ωB97X-D3(BJ) gives vapor-phase SiH2 insertion into a bond of InF3 producing In(SiH2F)F2 a Hirshfeld charge on the In in the product of 0.69 e and a Hirshfeld charge on the Si in the product of 0.34 e.